β-arsenic(III) telluride(0001)
functional: r2SCAN+rVV10
E$_{vac}$ − E$_{VBM}$: 5.0 eV

orthorhombic MnO$_{11}$P$_4$(001) in Cmme
functional: r2SCAN+U+rVV10
E$_{vac}$ − E$_{VBM}$: 5.8 eV